O3 Pb1 Re1 (P6_3mc) was studied in PBEsol, where its electronic DOS in a window of about ±0.2 eV centered on the Fermi energy equals 0.423 states/eV per atom.
WZrS4 (P-6m2) was studied in r²SCAN+rVV10 (remark: doubtful), where its electronic DOS in a window of about ±0.2 eV centered on the Fermi energy equals 0.169 states/eV per atom.
Within PBE, Fe2Cu2InAl (P-6m2) is found to have a net spin moment of 0.76 Bohr magnetons per atom.
Within PET-OMAD-S (machine-learned potential), In2BSb3 (P-3m1) (-1% biaxial strain in the (11-20) plane) is found to have an E_strained − E_unstrained of 1.094 meV atom⁻¹ and a mean in-plane stress σ_∥ (positive = tensile) of -0.743 GPa.
Within PBEsol, Eu3Ni4In4 (I-43m) is found to have a unit-cell edge length a of 7.730 Å, a theoretical density of 8.268 g/cm3 and a mean nearest-neighbor separation of 2.658 Å.
nickel monosulfide (Fm-3m) (+0.5% isotropic strain within the (001) plane) was studied in WC, where its N(E_F) equals 0.653 states/eV per atom and its average v_F equals 6.928 10⁵ m/s.
Within rSCAN, Ru1 Te1 Ti1 (F-43m) (+4.5% isotropic strain within the (111) plane) is found to have a hole effective mass (harmonic mean over directions) of 0.550 m_0, an E_strained − E_unstrained of 51.16 meV atom⁻¹ and a mean in-plane stress σ_∥ (positive = tensile) of 8.985 GPa.
A 2D sheet of Pd2 Se1 Te1 (lattice fixed to that of Ni2SeTe) was studied in AM05, where its electronic DOS in a window of about ±0.2 eV centered on the Fermi energy equals 0.673 states/eV per atom.
rock-salt silver(I) chloride (+3% biaxial strain parallel to (110), zero out-of-plane strain) was studied in PBE, where its mean nearest-neighbor separation equals 2.845 Å, its shortest center-to-vertex distance in the Ag coordination polyhedron equals 2.845 Å and its longest Ag–neighbour distance in the first coordination sphere equals 2.887 Å.
As3 Cd4 Cs1 (P4/mmm) was studied in PET-MAD-S 1.6 (machine-learned potential), where its formation energy equals -0.37 eV/atom.
Within HSE06, Al1 Bi2 Ga1 (P3m1) is found to have a computed E_gap of 0.00 eV.
Al1 In4 P5 (R3m) was studied in GFN1-xTB (tight binding) (remark: without LO-TO splitting), where its ω_max(Γ) equals 372 cm⁻¹.